When P_{O} in α-O2Pb (1/16 substitution) is calculated with MACE-MPA-0 (machine-learned potential), the substitution energy is 1.33 eV. When Tl_{Cd} (site 3 of 5) in Cd5S5TeZn (P3m1) (1/20 substitution) is calculated with DFT (PBEsol), the substitution energy is 1.51 eV. We ran DFT (r2SCAN) on La_{Nb} in A15 Nb3Sn (1/24 substitution) and found that its substitution energy is 1.94 eV. We ran DFT (LDA) on Te_{As} (site 1 of 2) in As2B5N3 (Cm) (1/6 substitution) (remark: doubtful: it includes the strain energy of another functional's geometry) and found that its substitution energy is 4.34 eV.